Calculated properties

Task: estimate the r²SCAN+rVV10 result for Zn_6 on clean Si(100)-p(2×2) with buckled dimers (lowest heaped or upright form).
Answer: shortest Zn-Zn distance in the cluster 2.53 Å, nearest-neighbour distance to surface Si 2.37 Å, net Bader charge of the cluster 0.80 e, μ_spin(cluster), Hirshfeld 0.0 μ_B and binding energy of the cluster to the surface, relative to the free cluster in the same frozen geometry (positive if bound) 7.73 eV